Calculated properties

disordered RuO2 layer on Ru(0001), with 3.8 OH per nm² (a model of ruthenium's native oxide), inhibitor layer of pyridine (bound by pyridine → pyridine*), 1.57 nm² cell | RPBE//r2SCAN+rVV10 (remark: r2SCAN+rVV10 missed its lab check on layers' densities and losses; its electronic state is in doubt; one patch of a glass that a learned potential made) | ΔE per molecule added, θ = 0 → 0.6 nm⁻² -0.61 eV
a-HfO<sub>2</sub> with an OH site density of 6.7 sites/nm², inhibitor layer of (dimethylamino)dimethyl(3,3,3-trifluoropropyl)silane (bound by SiMe2(C2H4CF3)(NMe2) + H* → SiC5H10F3* + C2H7N), surface cell area 1.19 nm² | r2SCAN+rVV10 (remark: this method missed its lab check on layers' densities and losses; one patch of a glass that a learned potential made) | ΔE per molecule added, θ = 0 → 0.8 nm⁻² -1.41 eV
Si<sub>0.5</sub>Ge<sub>0.5</sub>(100) surface with each dimer's Si bearing OH and its Ge bearing H, on alternate sides of the dimer row, inhibitor layer of (dimethylamino)trimethylsilane (bound by SiMe3(NMe2) + H* → SiC3H9* + C2H7N), surface cell area 1.22 nm² | HSE06-D3(BJ)//r2SCAN+rVV10 (remark: r2SCAN+rVV10 missed its lab check on layers' densities and losses) | ΔE per molecule added, θ = 0 → 0.8 nm⁻² -1.16 eV
distorted cubic TaN(100), bare, inhibitor layer of (dimethylamino)trimethylsilane (bound by SiMe3(NMe2) → SiC5H14N* + ½ H2), surface cell area 1.54 nm² | rev-vdW-DF2//r2SCAN+rVV10 (remark: r2SCAN+rVV10 missed its lab check on layers' densities and losses; its electronic state is in doubt) | ΔE per molecule added, θ = 0 → 0.6 nm⁻² -1.69 eV
clean NiAl(110), inhibitor layer of butanethiol (bound by BuSH → C4H9S* + ½ H2), surface cell area 0.92 nm² | rev-vdW-DF2//r2SCAN+rVV10 (remark: r2SCAN+rVV10 missed its lab check on layers' densities and losses) | ΔE per molecule added, θ = 0 → 1.1 nm⁻² -1.30 eV
clean TiN(100), inhibitor layer of phenylphosphonic acid (bound by PhPO3H2 → PC6H6O3* + ½ H2), surface cell area 1.78 nm² | rev-vdW-DF2//r2SCAN+rVV10 (remark: r2SCAN+rVV10 missed its lab check on layers' densities and losses; its electronic state is in doubt) | ΔE per molecule added, θ = 0 → 0.6 nm⁻² -3.14 eV
bare (110) face of tantalum, inhibitor layer of butanethiol (bound by BuSH → C4H9S* + ½ H2), surface cell area 1.23 nm² | RPBE//r2SCAN+rVV10 (remark: r2SCAN+rVV10 missed its lab check on layers' densities and losses) | ΔE per molecule added, θ = 0 → 0.8 nm⁻² -2.25 eV
bare (10-10) face of ruthenium, inhibitor layer of butanethiol (bound by BuSH → C4H9S* + ½ H2), surface cell area 0.92 nm² | optB88-vdW//r2SCAN+rVV10 (remark: r2SCAN+rVV10 missed its lab check on layers' densities and losses; its electronic state is in doubt) | ΔE per molecule added, θ = 0 → 1.1 nm⁻² -2.61 eV
bare (100) face of copper, inhibitor layer of butanethiol (bound by BuSH → C4H9S* + ½ H2), surface cell area 1.01 nm² | optB88-vdW//r2SCAN+rVV10 (remark: r2SCAN+rVV10 missed its lab check on layers' densities and losses) | ΔE per molecule added, θ = 0 → 1 nm⁻² -1.70 eV